First-principles data

compound	symmetry	method	formation energy per atom [eV per atom]
BRu4U	P6/mmm	MACE-MPA-0 (machine-learned potential)	-0.13